Calculated properties

| Compound | Space group | System | Theory | Result |
|---|---|---|---|---|
| EuOI | P4/nmm | - | r2SCAN+D3(BJ) | density of states within about 0.2 eV of the Fermi level 0.759 states/eV per atom; spin polarisation near the Fermi level 90.25 %; largest spin moment on one atom 5.981 μB |
| Sc5Co4In | P4/mmm | - | DFT-LDA | density of states within about 0.2 eV of the Fermi level 0.510 states/eV per atom; largest spin moment on one atom 0.000 μB |
| Pd3C | P6_322 | - | DFT-LDA | density of states within about 0.2 eV of the Fermi level 0.420 states/eV per atom |
| LaAgPb2Al | I-4m2 | on the lattice of LaAgGa2Al | BEEF-vdW | density of states within about 0.2 eV of the Fermi level 0.452 states/eV per atom |
| RuPd3Co2Si3 | Amm2 | - | r2SCAN meta-GGA | density of states within about 0.2 eV of the Fermi level 0.423 states/eV per atom; spin polarisation near the Fermi level -22.43 %; shear modulus (Hill average) 69.89 GPa; Young's modulus (Hill average) 186.3 GPa; largest spin moment on one atom 1.507 μB; Poisson's ratio (Hill average) 0.333 |
| MoRh8 | I4/mmm | -3% biaxial strain in (001), no Poisson relaxation | AM05 | density of states within about 0.2 eV of the Fermi level 0.960 states/eV per atom |
| LiScTiCoCu2Al3 | Pm | - | HSE06 hybrid DFT | density of states within about 0.2 eV of the Fermi level 0.438 states/eV per atom |
| Au2CoSn | P4/mmm | - | WC | density of states within about 0.2 eV of the Fermi level 1.255 states/eV per atom; mean Fermi velocity 2.576 10⁵ m/s; spin polarisation near the Fermi level -70.84 %; largest spin moment on one atom 1.574 μB |
| CuAl2-type dichromium boride | - | +2% [001] uniaxial strain | DFT-LDA | density of states within about 0.2 eV of the Fermi level 0.873 states/eV per atom; energy relative to the unstrained cell 4.378 meV/atom; uniaxial stress, positive in tension 8.027 GPa |
| TaNb3AsP3 | Cm | under 20 GPa pressure | r2SCAN meta-GGA | density of states within about 0.2 eV of the Fermi level 0.110 states/eV per atom |
| rock-salt indium arsenide | Fm-3m | under 1 GPa pressure | HSE06 hybrid DFT | density of states within about 0.2 eV of the Fermi level 0.453 states/eV per atom; mean Fermi velocity 9.707 10⁵ m/s |
| Rh2Pd3 | R-3m | under 2 GPa pressure | WC | density of states within about 0.2 eV of the Fermi level 1.739 states/eV per atom |
| Ti4InSnC2 | P-6m2 | - | r2SCAN meta-GGA | density of states within about 0.2 eV of the Fermi level 0.358 states/eV per atom; shear modulus (Hill average) 104.6 GPa; Young's modulus (Hill average) 251.9 GPa; elastic constant C11 294.6 GPa; elastic constant C12 78.60 GPa; elastic constant C13 64.40 GPa |
| AgZnIn2 | R-3m | -2.4% biaxial strain in the (0001) plane | r2SCAN meta-GGA | density of states within about 0.2 eV of the Fermi level 0.303 states/eV per atom; mean Fermi velocity 9.752 10⁵ m/s; energy relative to the unstrained cell 6.246 meV/atom; mean in-plane stress, positive in tension -2.240 GPa |
| Si5Ge3C2 | Cm | at 9 GPa | r2SCAN meta-GGA | density of states within about 0.2 eV of the Fermi level 0.062 states/eV per atom |
| MnRhCoGe | F-43m | +2% [111] uniaxial strain | v2-sregTM | density of states within about 0.2 eV of the Fermi level 0.260 states/eV per atom; mean Fermi velocity 6.314 10⁵ m/s; spin polarisation near the Fermi level 93.62 %; largest spin moment on one atom 3.361 μB |